DFT results

| Compound | Case | Functional | Remark | Peak total electron-impact ionization cross section [Å²] | Electron energy at the peak of the ionization cross section [eV] |
|---|---|---|---|---|---|
| gaseous SiCl2(OSiMe3) | name: dichloro(trimethylsiloxo)silicon | binary-encounter-Bethe (BEB) theory on Hartree-Fock orbitals with an ωB97M-V threshold | not checked against measurements | 21.1 | 74 |
| gaseous Si(OH)4 | name: tetrahydroxysilane | binary-encounter-Bethe (BEB) theory on Hartree-Fock orbitals with an ωB97M-V threshold | not checked against measurements; its ionization threshold is unsure | 9.26 | 96 |
| gaseous InH2 | name: indium dihydride | binary-encounter-Bethe (BEB) theory on Hartree-Fock orbitals with an ωB97M-V threshold | not checked against measurements | 5.40 | 63 |
| gaseous GaCl(NH3) | name: amminechlorogallium | binary-encounter-Bethe (BEB) theory on Hartree-Fock orbitals with an ωB97M-V threshold | not checked against measurements | 9.77 | 68 |
| gaseous TiCl4(PH3) | name: tetrachloro(phosphine)titanium | binary-encounter-Bethe (BEB) theory on Hartree-Fock orbitals with an ωB97M-V threshold | not checked against measurements; Hartree-Fock's electronic state may differ from DFT's | 19.3 | 71 |
| gaseous ZrCl3(NEt2) | name: trichloro(diethylamido)zirconium | binary-encounter-Bethe (BEB) theory on Hartree-Fock orbitals with an ωB97M-V threshold | not checked against measurements; Hartree-Fock's electronic state may differ from DFT's | 24.7 | 76 |
| gaseous RuCl(CO) | name: carbonylchlororuthenium | binary-encounter-Bethe (BEB) theory on Hartree-Fock orbitals with an ωB97M-V threshold | not checked against measurements; Hartree-Fock's electronic state may differ from DFT's; a ground state's spin is unsure | 10.9 | 78 |
| gaseous RuCpCl(CO) | name: carbonylchloro(cyclopentadienyl)ruthenium | binary-encounter-Bethe (BEB) theory on Hartree-Fock orbitals with an ωB97M-V threshold | not checked against measurements; Hartree-Fock's electronic state may differ from DFT's | 20.7 | 79 |
| gaseous AlH(OH)2 | name: hydridodihydroxoaluminium | binary-encounter-Bethe (BEB) theory on Hartree-Fock orbitals with an ωB97M-V threshold | not checked against measurements | 6.40 | 84 |
| gaseous GaH | name: gallium monohydride | binary-encounter-Bethe (BEB) theory on Hartree-Fock orbitals with an ωB97M-V threshold | not checked against measurements | 4.26 | 56 |
| gaseous SnMe2Et | name: ethyldimethyltin | binary-encounter-Bethe (BEB) theory on Hartree-Fock orbitals with an ωB97M-V threshold | not checked against measurements | 16.0 | 66 |
| gaseous Zn(MeCp)2 | name: bis(methylcyclopentadienyl)zinc | binary-encounter-Bethe (BEB) theory on Hartree-Fock orbitals with an ωB97M-V threshold | not checked against measurements | 29.7 | 74 |
| gaseous H2NO | name: aminoxyl radical | binary-encounter-Bethe (BEB) theory on Hartree-Fock orbitals with an ωB97M-V threshold | not checked against measurements | 3.92 | 92 |
| gaseous Bi(OH)2 | name: dihydroxobismuth | binary-encounter-Bethe (BEB) theory on Hartree-Fock orbitals with an ωB97M-V threshold | not checked against measurements | 7.74 | 76 |
| gaseous ScH2(NH2) | name: amidodihydridoscandium | binary-encounter-Bethe (BEB) theory on Hartree-Fock orbitals with an ωB97M-V threshold | not checked against measurements; Hartree-Fock's electronic state may differ from DFT's | 7.50 | 66 |
| gaseous CrF | name: chromium monofluoride | binary-encounter-Bethe (BEB) theory on Hartree-Fock orbitals with an ωB97M-V threshold | not checked against measurements; Hartree-Fock's electronic state may differ from DFT's | 4.52 | 91 |